polar o-ZrO2 with 6.25% of the cations replaced by Ti, Zr30Ti2O64 SQS supercell, one configuration, matched to the polar phase's (111) plane at 0% biaxial strain, own lowest-energy orientation by r²SCAN+rVV10 → effective number of nearest neighbors of Ti 5.7, mean bond distance of Ti to its bonded neighbours 2.006 Å, effective number of nearest neighbors of Zr 6.7, mean bond distance of Zr to its bonded neighbours 2.143 Å, effective number of nearest neighbors of O 3.4, mean bond distance of O to its bonded neighbours 2.131 Å